{"compound": "intermetallic Ti₃Fe₈Sn", "space_group": "#160", "method": "r²SCAN", "elastic constant C11 [GPa]": 265, "elastic constant C12 [GPa]": 83.7, "elastic constant C13 [GPa]": 71.2, "elastic constant C33 [GPa]": 266, "elastic constant C44 [GPa]": 77.7, "elastic constant C14 [GPa]": -16.4}
{"compound": "C₁₂H₂₀MnN₆O₈S₂", "space_group": "#12", "method": "r2SCAN+rVV10", "⟨μ_spin(Mn)⟩ including induced moments [μB]": 5}
{"compound": "KRuH2Cl8", "space_group": "P-1", "method": "r2SCAN+rVV10", "⟨μ_spin(Ru)⟩ including induced moments [μB]": 3}
{"compound": "F2 Fr1 H4 N1", "space_group": "#62", "method": "r²SCAN", "electron effective mass along the a axis [m_0]": 0.43, "me*[001] [m_0]": 0.45, "b-axis electron effective mass [m_0]": 0.48}
{"compound": "potassium thorium fluoride K₂ThF₆", "space_group": "#189", "method": "r2SCAN shifted to the HSE06 gap", "optical absorption edge at 1 μm⁻¹ (direct transitions only) [eV]": 8.99, "theoretical absorption threshold measured from the band-gap energy [eV]": 0.07, "optical absorption edge at 10 μm⁻¹ (direct transitions only) [eV]": 9.11, "coefficient of direct absorption for 589 nm light [per μm]": 0.00, "η_max of an ideal 0.5 μm thick solar cell (direct transitions only) [%]": 0.0}
{"compound": "SrZrO3", "space_group": "R-3", "method": "r²SCAN", "electron effective mass mn* (density of states) [m_0]": 3.2, "CB effective density of states at 300 K [cm^-3]": 1.4e+20, "ΔE to next CB [eV]": 0.08, "effective mass of holes [m_0]": 3.9, "valence-band density-of-states effective mass [m_0]": 12, "VB effective density of states at 300 K [cm^-3]": 1e+21}
{"compound": "Cu3Au2Be2", "space_group": "C2/m", "method": "r²SCAN", "product of resistivity and electron mean free path along the least favourable axis [×10⁻¹⁶ Ω m²]": 13.7}
{"compound": "intermetallic Zr₂MnZn₃", "space_group": "#166", "method": "r²SCAN", "4d orbital population per Zr atom (occupied states)": 3.5, "occupied Zr 4d band center relative to the Fermi level [eV]": -1.45, "3d orbital population per Mn atom (occupied states)": 5.6, "occupied Mn 3d band center relative to the Fermi level [eV]": -2.87, "3d orbital population per Zn atom (occupied states)": 9.9, "occupied Zn 3d band center relative to the Fermi level [eV]": -7.18}
{"compound": "Al1 As1 Mg1 O5", "space_group": "#15", "method": "r²SCAN", "mh* (⊥ bc plane) [m_0]": 1.6, "hole effective mass along [001] [m_0]": 9.4, "hole effective mass along the b axis [m_0]": 45}
{"compound": "manganese iron cobalt phosphide MnFe₂CoP₂", "space_group": "#26", "method": "r²SCAN", "product of resistivity and electron mean free path along the least favourable axis [×10⁻¹⁶ Ω m²]": 70.4, "transport spin polarisation [%]": 45}
{"compound": "N2 O1 Zr2", "space_group": "#1", "method": "r²SCAN", "first-neighbor distance r(Zr–N) [Å]": 2.09, "first-neighbor distance r(Zr–O) [Å]": 2.11}
{"compound": "tungsten iron boride W₂FeB₂", "space_group": "#71", "method": "r²SCAN", "remark": "metallic, and in good metals electrons carry most of the heat", "ratio of bulk to shear moduli (K/G)": 1.60, "speed of longitudinal sound waves [km/s]": 6.40, "vt [km/s]": 3.74, "average acoustic velocity [km/s]": 4.15, "T_Debye [K]": 567, "κ_min [W m⁻¹ K⁻¹]": 1.6}
{"compound": "intermetallic YHfRh₂", "space_group": "#123", "method": "r²SCAN", "zz component of the Y electric-field-gradient tensor in its principal axis system [×10²¹ V/m²]": 5.81, "asymmetry parameter of the electric field gradient at Y": 0.00, "zz component of the Hf electric-field-gradient tensor in its principal axis system [×10²¹ V/m²]": -2.47, "asymmetry parameter of the electric field gradient at Hf": 0.00, "magnitude of CQ(Hf) [MHz]": 201, "Hf NQR frequency ν_NQR (highest line) [MHz]": 43.1}
{"compound": "manganese aluminum silicide MnAlSi", "space_group": "#62", "method": "r2SCAN shifted to the HSE06 gap", "long-wavelength index of refraction": 3.90, "electronic part of the relative permittivity (εel)": 15.2, "index of refraction n for 589 nm light": 4.39, "birefringence in the long-wavelength limit": 0.140, "589 nm birefringence": 0.253, "optical absorption edge at 1 μm⁻¹ (direct transitions only) [eV]": 2.43}
{"compound": "calcium iron cobalt carbide Ca₂Fe₂Co₃C₄", "space_group": "#69", "method": "r²SCAN", "Fe magnetic moment [μB]": -0.30}
{"compound": "Sr2Pt4Zn5", "space_group": "Fmmm", "method": "r²SCAN", "real dielectric function ε1(633 nm)": -6.9, "imaginary part of the dielectric function at 633 nm": 15}